Simulation summary

Q: What does HSE06 hybrid DFT give for CaRhNiSi₂(100) (I4̄m2) (t_film = 4.0 Å)?
A: The theoretical bandgap is 0.00 eV.

Task: estimate the HSE03 result for Sc₅HfN₆ (C2/m).
Answer: theoretical bandgap 0.00 eV

Q: What does r2SCAN meta-GGA give for MnFe₂Ga(110) (Fm3̄m) (t_film = 6.0 Å) (remark: not the ground state)?
A: The theoretical bandgap is 0.00 eV.

Q: What does DD-r2SCANH give for RbCdSbBr₃Cl₃ (P1)?
A: The theoretical bandgap is 5.06 eV.

Task: estimate the HISS result for CdZn₃Se₂Te₂(112̄0) (R3m) (t_film = 10.5 Å).
Answer: theoretical bandgap 2.66 eV

Q: What does r2SCAN meta-GGA give for PtAg₂(101̄1) (P3̄m1) (t_film = 11.4 Å)?
A: The theoretical bandgap is 0.00 eV.

Task: estimate the N12-SX result for KScSe₂ (P3̄m1).
Answer: theoretical bandgap 2.38 eV

Task: estimate the DFT (PBEsol) result for ordered Ba₀.₅Ca₀.₅Te₂ (P4/nbm) (remark: doubtful: the gap is so narrow that the bands may be crossed or inverted).
Answer: theoretical bandgap 0.07 eV

Q: What does BLYP give for Ti2Mn2Co2SnGe (P-4m2)?
A: The theoretical bandgap is 0.00 eV.

Q: What does HISS give for Ba₂Ir₂AlIn₇ (P2/m)?
A: The theoretical bandgap is 0.00 eV.

Task: estimate the PBEsol+DMFT result for Mg₂NbIr (F4̄3m).
Answer: theoretical bandgap 0.43 eV

Q: What does HSE06 hybrid DFT give for a (10-10) film of AlSiO3 (about 8 Å thick (on the ordered crystal's own axes), with Te for the outermost O)?
A: The theoretical bandgap is 1.35 eV.

Q: What does HSE06 hybrid DFT give for La2CuSi2 (C2/m)?
A: The theoretical bandgap is 0.00 eV.

Task: estimate the HSE06 hybrid DFT result for Hf₄BiAsP₂(112̄0) (P6̄m2) (t_film = 5.6 Å).
Answer: theoretical bandgap 0.00 eV

Q: What does DFT-LDA give for matlockite-type BaFI?
A: The theoretical bandgap is 3.68 eV.

Q: What does HSE12 give for Zn3Se2Te (Cc)?
A: The theoretical bandgap is 2.47 eV.

Task: estimate the DFT (PBEsol) result for the (001) surface of Pt4Sn (Imma) (22.0 Å film).
Answer: theoretical bandgap 0.00 eV

Task: estimate the HSE06 hybrid DFT result for a (110)-cut slab of Zr₃Fe₂Cu (thickness of about 9 Å, with substitution of the outermost Cu by Ag).
Answer: theoretical bandgap 0.00 eV

Q: What does HISS give for the (100) surface of Ti5ZnGa2 (I4/mmm) (4.0 Å film)?
A: The theoretical bandgap is 0.00 eV.

Q: What does HSE06 hybrid DFT give for ZnSe (zinc selenide) (R3m)?
A: The theoretical bandgap is 2.48 eV.
Experiment gives ZnSe (zincblende, F-43m) a band gap of 2.67 eV.

Q: What does HSE06 hybrid DFT give for the (100) surface of VPd (Pnma) (4.6 Å film)?
A: The theoretical bandgap is 0.00 eV.

Q: What does HSE06 hybrid DFT give for CaMnFeSi₂(100) (I4̄m2) (t_film = 5.8 Å)?
A: The theoretical bandgap is 0.00 eV.

Task: estimate the r2SCANh result for ordered ZnSe₀.₅Te₀.₅ (I4̄2m).
Answer: theoretical bandgap 2.20 eV
When ZnSe0.5Te0.5 (alloy, F-43m) is measured, the band gap is 2.3 eV.

Q: What does HSEsol give for Zr₃CoAl₃Sn₂ (P6̄2m)?
A: The theoretical bandgap is 0.00 eV.

Q: What does HSE06 hybrid DFT give for RhNbO₄(010) (P2/c) (t_film = 5.7 Å)?
A: The theoretical bandgap is 2.68 eV.

Q: What does HSE12 give for WRu₃(100) (I4/mmm) (t_film = 9.5 Å)?
A: The theoretical bandgap is 0.00 eV.

Q: What does HISS give for Nb₂Sn₃S₆Se₄ (Cm)?
A: The theoretical bandgap is 0.53 eV.

Q: What does HSE06 hybrid DFT give for TaVCrC₂(112̄0) (R3m) (t_film = 5.9 Å)?
A: The theoretical bandgap is 0.00 eV.

Q: What does HSE06 hybrid DFT give for Ca₃NiIn₃Ge₂(101̄0) (P6̄2m) (t_film = 6.3 Å)?
A: The theoretical bandgap is 0.00 eV.

Task: estimate the vdW-DF-cx result for Rb₂In₂SeS₃ (Pm).
Answer: theoretical bandgap 1.55 eV

Task: estimate the HSE12+SOC result for Li₂NbO₃(010) (C2/m) (t_film = 13.2 Å).
Answer: theoretical bandgap 2.22 eV

Task: estimate the r2SCAN meta-GGA result for a (100)-cut slab of MnNi₄Ge (film thickness ~11 Å, plane indexed on the ordered lattice).
Answer: theoretical bandgap 0.00 eV